1. Sc2SeS2(011) surface [Immm], outermost layer S, subsurface Sc, from the bulk band edges: DFT (r2SCAN) electron affinity χ 4.59 eV
2. AgIn(Te1−xSx)2 (x = 0.25) [I-42d], randomly substituted solid solution: r²SCAN+rVV10 formation energy from the elements -0.37 eV per atom